Calculations on As on O's site in wurtzite ZnO (P63mc) (charge 0, spin 1/2, about Cs symmetry, nucleus: Zn with 3 O at 1.95 to 1.97 Å and 1 As at 2.33 Å, 2.33 Å from the atom with the most spin, mean of 2 alike) with DD-PBE0 on HSE06 geometries yield a ⁶⁷Zn electric quadrupole coupling e²qQ/h of 13.8 MHz and a N↑ − N↓ in the atom's Voronoi cell of 0.051 electrons.